First-principles data

Formula & Space group & System & Theory & Surface formation energy [J/m²] \\
\hline
Mo$_{2}$Nb$_{6}$Ta & No. 12 & (001) face, 9.2 Å film & GGA-PBEsol & 2.69 \\
Mg$_{2}$GeSe$_{4}$ & No. 121 & (101) face, 15.7 Å film & GGA-PBEsol & 0.31 \\